Computed values

optB88-vdW predicts that ZrMo2WTe8 (Pm) (remark: doubtful: it includes the strain energy of another functional's geometry) has an energy of mixing from ZrMo3Te8 and ZrW3Te8 in the Pm structure of -1.787 meV/atom.